Simulation summary

At the r2SCAN+SOC level, HgCd2F6 (P42/mnm) shows a valence-band spin splitting of 0.00 meV, a valence-band spin-splitting coefficient α of 0.00 eV Å, a spin-orbit-induced spin splitting in the conduction band of 0.00 meV and a spin-splitting parameter α of the conduction band of 0.00 eV Å.
At the r2SCAN+SOC level, Ba(OH)2·3H2O (Pnma) shows a valence-band spin splitting of 0.00 meV, a valence-band spin-splitting coefficient α of 0.00 eV Å, a spin-orbit-induced spin splitting in the conduction band of 0.00 meV and a spin-splitting parameter α of the conduction band of 0.00 eV Å.
At the r2SCAN+SOC level, KTlAg2I4 (I222) shows a valence-band spin splitting of 10 meV, a valence-band spin-splitting coefficient α of 0.30 eV Å, a spin-orbit-induced spin splitting in the conduction band of 15 meV and a spin-splitting parameter α of the conduction band of 0.09 eV Å.
According to r2SCAN+SOC, LaZn3P3 (P63/m) has a valence-band spin splitting of 0.00 meV, a valence-band spin-splitting coefficient α of 0.00 eV Å, a spin-orbit-induced spin splitting in the conduction band of 0.00 meV and a spin-splitting parameter α of the conduction band of 0.00 eV Å.
At the r2SCAN+SOC level, C34H22F4 (P-1) shows a valence-band spin splitting of 0.00 meV, a valence-band spin-splitting coefficient α of 0.00 eV Å, a spin-orbit-induced spin splitting in the conduction band of 0.00 meV and a spin-splitting parameter α of the conduction band of 0.00 eV Å.
According to r2SCAN+SOC, ZnAu2(SO4)4 (Fdd2) has a valence-band spin splitting of 0.00 meV and a spin-orbit-induced spin splitting in the conduction band of 2 meV.
At the r2SCAN+SOC level, Na2SeO4 (Cmcm) shows a valence-band spin splitting of 0.00 meV, a valence-band spin-splitting coefficient α of 0.00 eV Å, a spin-orbit-induced spin splitting in the conduction band of 0.00 meV and a spin-splitting parameter α of the conduction band of 0.00 eV Å.
According to r2SCAN+SOC, Hg2SiTe4 (I-42m) has a valence-band spin splitting of 0.00 meV, a valence-band spin-splitting coefficient α of 0.07 eV Å, a spin-orbit-induced spin splitting in the conduction band of 0.00 meV and a spin-splitting parameter α of the conduction band of 0.10 eV Å.
According to r2SCAN+SOC, BaAuScSe2S (Cmcm) has a valence-band spin splitting of 0.00 meV, a valence-band spin-splitting coefficient α of 0.00 eV Å, a spin-orbit-induced spin splitting in the conduction band of 0.00 meV and a spin-splitting parameter α of the conduction band of 0.00 eV Å.
According to r2SCAN+SOC, SrHf4N6 (Cmcm) has a valence-band spin splitting of 0.00 meV, a valence-band spin-splitting coefficient α of 0.00 eV Å, a spin-orbit-induced spin splitting in the conduction band of 0.00 meV and a spin-splitting parameter α of the conduction band of 0.00 eV Å.
According to r2SCAN+SOC, Cs3NaHg2F8 (P-3m1) has a valence-band spin splitting of 0.00 meV, a valence-band spin-splitting coefficient α of 0.00 eV Å, a spin-orbit-induced spin splitting in the conduction band of 0.00 meV and a spin-splitting parameter α of the conduction band of 0.00 eV Å.
According to r2SCAN+SOC, CuScOS (P222_1) has a valence-band spin splitting of 12 meV, a valence-band spin-splitting coefficient α of 0.23 eV Å and a spin-orbit-induced spin splitting in the conduction band of 0.00 meV.
According to r2SCAN+SOC, Bi2O2S (I4/mmm) has a valence-band spin splitting of 0.00 meV, a valence-band spin-splitting coefficient α of 0.00 eV Å, a spin-orbit-induced spin splitting in the conduction band of 0.00 meV and a spin-splitting parameter α of the conduction band of 0.00 eV Å.
According to r2SCAN+SOC, KLuTe2 (R-3m) has a valence-band spin splitting of 0.00 meV, a valence-band spin-splitting coefficient α of 0.00 eV Å, a spin-orbit-induced spin splitting in the conduction band of 0.00 meV and a spin-splitting parameter α of the conduction band of 0.00 eV Å.
At the r2SCAN+SOC level, RbAgO (I4/mmm) shows a valence-band spin splitting of 0.00 meV, a valence-band spin-splitting coefficient α of 0.00 eV Å, a spin-orbit-induced spin splitting in the conduction band of 0.00 meV and a spin-splitting parameter α of the conduction band of 0.00 eV Å.
According to r2SCAN+SOC, NaTl4In3Br8 (R-3m) has a valence-band spin splitting of 0.00 meV, a valence-band spin-splitting coefficient α of 0.00 eV Å, a spin-orbit-induced spin splitting in the conduction band of 0.00 meV and a spin-splitting parameter α of the conduction band of 0.00 eV Å.
At the r2SCAN+SOC level, K6Na3GaSb4 (P6_3/mmc) shows a valence-band spin splitting of 0.00 meV, a valence-band spin-splitting coefficient α of 0.00 eV Å, a spin-orbit-induced spin splitting in the conduction band of 0.00 meV and a spin-splitting parameter α of the conduction band of 0.00 eV Å.
At the r2SCAN+SOC level, RbKB2Br8 (R-3) shows a valence-band spin splitting of 0.00 meV, a valence-band spin-splitting coefficient α of 0.00 eV Å, a spin-orbit-induced spin splitting in the conduction band of 0.00 meV and a spin-splitting parameter α of the conduction band of 0.00 eV Å.
At the r2SCAN+SOC level, CaBi4O9 (P2/c) shows a valence-band spin splitting of 0.00 meV, a valence-band spin-splitting coefficient α of 0.00 eV Å, a spin-orbit-induced spin splitting in the conduction band of 0.00 meV and a spin-splitting parameter α of the conduction band of 0.00 eV Å.
According to r2SCAN+SOC, CsZnAcF6 (Imma) has a valence-band spin splitting of 0.00 meV, a valence-band spin-splitting coefficient α of 0.00 eV Å, a spin-orbit-induced spin splitting in the conduction band of 0.00 meV and a spin-splitting parameter α of the conduction band of 0.00 eV Å.
According to r2SCAN+SOC, Na8PbO6 (R-3) has a valence-band spin splitting of 0.00 meV, a valence-band spin-splitting coefficient α of 0.00 eV Å, a spin-orbit-induced spin splitting in the conduction band of 0.00 meV and a spin-splitting parameter α of the conduction band of 0.00 eV Å.
According to r2SCAN+SOC, Ba3GeO (I4/mcm) has a valence-band spin splitting of 0.00 meV, a valence-band spin-splitting coefficient α of 0.00 eV Å, a spin-orbit-induced spin splitting in the conduction band of 0.00 meV and a spin-splitting parameter α of the conduction band of 0.00 eV Å.
At the r2SCAN+SOC level, AgGaTeS (Cc) shows a valence-band spin splitting of 22 meV, a valence-band spin-splitting coefficient α of 0.56 eV Å, a spin-orbit-induced spin splitting in the conduction band of 10 meV and a spin-splitting parameter α of the conduction band of 0.53 eV Å.
At the r2SCAN+SOC level, CsIn3F10 (Pmma) shows a valence-band spin splitting of 0.00 meV, a valence-band spin-splitting coefficient α of 0.00 eV Å, a spin-orbit-induced spin splitting in the conduction band of 0.00 meV and a spin-splitting parameter α of the conduction band of 0.00 eV Å.
According to r2SCAN+SOC, Rb2HgO (Cm) has a valence-band spin splitting of 49 meV, a spin-orbit-induced spin splitting in the conduction band of 79 meV and a spin-splitting parameter α of the conduction band of 0.44 eV Å.
At the r2SCAN+SOC level, Y3WO6(BO3) (P6_3) shows a valence-band spin splitting of 0.00 meV, a spin-orbit-induced spin splitting in the conduction band of 10 meV and a spin-splitting parameter α of the conduction band of 0.08 eV Å.
According to r2SCAN+SOC, Na2Sc2HfSe6 (C2/m) has a valence-band spin splitting of 0.00 meV, a valence-band spin-splitting coefficient α of 0.00 eV Å, a spin-orbit-induced spin splitting in the conduction band of 0.00 meV and a spin-splitting parameter α of the conduction band of 0.00 eV Å.
According to r2SCAN+SOC, Ti3Sn7O20 (Cmmm) has a valence-band spin splitting of 0.00 meV, a valence-band spin-splitting coefficient α of 0.00 eV Å, a spin-orbit-induced spin splitting in the conduction band of 0.00 meV and a spin-splitting parameter α of the conduction band of 0.00 eV Å.
According to r2SCAN+SOC, germanium(IV) bromide (P2_1/c) has a valence-band spin splitting of 0.00 meV, a valence-band spin-splitting coefficient α of 0.00 eV Å, a spin-orbit-induced spin splitting in the conduction band of 0.00 meV and a spin-splitting parameter α of the conduction band of 0.00 eV Å.
According to r2SCAN+SOC, Ag2HgGeS4 (I-42m) has a valence-band spin splitting of 0.00 meV, a valence-band spin-splitting coefficient α of 0.12 eV Å, a spin-orbit-induced spin splitting in the conduction band of 0.00 meV and a spin-splitting parameter α of the conduction band of 0.08 eV Å.
According to r2SCAN+SOC, CaHfTi2O7 (P-1) has a valence-band spin splitting of 0.00 meV, a valence-band spin-splitting coefficient α of 0.00 eV Å, a spin-orbit-induced spin splitting in the conduction band of 0.00 meV and a spin-splitting parameter α of the conduction band of 0.00 eV Å.
According to r2SCAN+SOC, Ca2Pd3O8 (C2/m) has a valence-band spin splitting of 0.00 meV, a valence-band spin-splitting coefficient α of 0.00 eV Å, a spin-orbit-induced spin splitting in the conduction band of 0.00 meV and a spin-splitting parameter α of the conduction band of 0.00 eV Å.